Calculated properties

* a-SiO2 (4.1 OH/nm²), reaction AlMe3 → AlC2H6* + CH3* (AlMe3 = trimethylaluminium), 1.45 nm² surface unit cell: HSE06-D3(BJ)//r²SCAN+rVV10 (remark: r2SCAN+rVV10 missed its lab check on barriers; one patch of a glass that a learned potential made; the slab has a lower form) activation barrier (from the adsorbed state) 2.78 eV, transition-state energy (relative to the separated reactants) 1.68 eV
* reaction Mo(PhEt)2* + O* → Mo(PhEt)* + cyclo[C(CH2CH3)CHCH(O)CHCHCH]* on Mo(111), PhEt: ethylbenzene: RPBE//rev-vdW-DF2 (remark: only an estimate, as no saddle converged) activation barrier from the separately adsorbed reactants 0.41 eV
* the reaction CpH* → (Cp)* + H* on Ir(111): rev-vdW-DF2 (remark: this method missed its lab check) activation barrier from the adsorbed reactant 0.58 eV, energy of the transition state relative to the gas-phase reactant -1.90 eV
* the gas-phase reaction Al(CH2CHCH2)Cl2 → AlHCl2 + CH2CCH2: RPBE//PBE0-D3(BJ) (remark: not checked against measurements) reaction enthalpy at 298 K 129.2 kJ/mol
* rhombohedral GaInO4Zn [R3m], Na atom occupying an In lattice site, modeled as ordered, q = -2 defects at 1E20/cm³, 300 K, single-mode relaxation-time approximation, no phonon scattering by electrons or holes: PBEsol (partly with r²SCAN force constants) + T-matrix and Boltzmann transport (remark: the same calculation in r2SCAN missed its lab check on dopants that give free carriers; the defect's scattering is probably a little low; the change in the bonds probably reaches beyond the atoms calculated; the real, disordered material conducts heat much less well) phonon frequency (below which 50% of the heat is carried) 1.5 THz, phonon mean free path (below which 50% of the heat is carried) 200 nm
* DB_Si (Ge2O back-bond configuration) near the Si0.75Ge0.25(001)/SiO2/HfO2 interface (Si0.75Ge0.25 at the in-plane lattice constant of Si), 0.4 Å into the Si0.75Ge0.25 from interface 4, the lower (001) face of Si0.75Ge0.25 against SiO2, total charge 0, reaction: among the atoms of Si• + H2S, a step that breaks Hf-S and forms Si-S and Hf-H: LC-ωPBE (remark: one path at one site in one model; a more direct path may be much lower; not checked against measurements) energy of the transition state relative to the neutral dangling bond alone and H2S in the gas 0.53 eV
* BuSH adsorbed on bare NiAl(110), coverage 1.08 per nm², intact: r²SCAN+rVV10 (remark: this method missed its lab check) adsorption energy (negative if bound) -0.97 eV
* non-crystalline In–Ga–Zn oxide with [In]:[Ga]:[Zn] = 3:1:2, In atom (bonded to 5 O; 2.79 Å from the defect) at interstitial H (charge -1; as H on metal; nearest metals In at 1.7 Å, Zn at 2.4 Å, Zn at 2.4 Å, Zn at 2.5 Å and In at 2.8 Å): HSE06 on r²SCAN geometries (remark: such values missed their lab check, which had only other elements; a learned potential made the glass; usually not the lowest form at this charge) quadrupole coupling C_Q of ¹¹⁵In 227 MHz
* the aqueous reaction HCl + SiF2(OH)(OSiH3) → SiH3(OH) + SiF2Cl(OH), undissociated molecules at 1 mol/L in pure water, no explicit solvent: DLPNO-CCSD(T)/CBS//B3LYP-D4 plus ωB97M-V/SMD solvation (remark: checked against only a few measurements) Gibbs energy of reaction at 25 °C 28.7 kJ/mol
* gas-phase dissociative ionization e⁻ + SiF4(py) → SiF3(py)⁺ + F + 2 e⁻, py: pyridine: r²SCAN-D4//ωB97X-D3(BJ) (remark: not checked against measurements) thermochemical threshold energy at 0 K 11.47 eV
* Si(100)-2×1:H, with a single H on every dimer atom, reaction Ru(tmm)(CO)3 → Ru(tmm)(CO)2* + CO (Ru(tmm)(CO)3 = tricarbonyl(trimethylenemethane)ruthenium) at a full inhibitor layer of butylphosphonic acid (bound by BuPO3H2 + H* → PC4H10O3* + H2; 5.1 per nm²), 1.18 nm² surface unit cell: HSE06-D3(BJ)//r²SCAN+rVV10 (remark: not checked against measurements; a surface atom is drawn up, over an unknown barrier; from a constrained structure, not a true saddle; its electronic state is in doubt; other bonds change too) transition-state energy (relative to the separated reactants) 5.58 eV, activation barrier (from the adsorbed state) 6.01 eV, shift of the transition-state energy by the inhibitor (inhibited less uninhibited surface, each at its best site) 4.39 eV
* CH2CHC on Co/Si-terminated CoSi(100) with 15.4 preadsorbed Si atoms per nm², 1.17 nm² surface supercell: optB88-vdW//rev-vdW-DF2 (remark: the same calculation in rev-vdW-DF2 missed its lab check on clean surfaces) formation energy (against CH4(g) and H2(g)) 2.81 eV, change in adsorption energy from the clean surface (positive if weaker) -0.40 eV